Simulation summary

* V12Al3Sn (Fm-3): DFT-HSE06 (remark: doubtful: the cell and its end members may not have kept one structure) energy of mixing ΔE_mix (reference states: V3Sn and V3Al, both in space group Pm-3n) 13.92 meV per atom